Calculated properties

Mn2V5O8 (#12) by HSE06 → HSE06 band gap 1.37 eV
Be2V3F13 (#166) by HSE06 → HSE06 band gap 3.54 eV